Calculated properties

With vdW-DF3-opt2, we obtain for AgAu₃Bi₂In₂Sn₂ (P3m1) a density of states within about 0.4 eV of the Fermi energy of 0.424 states/eV per atom.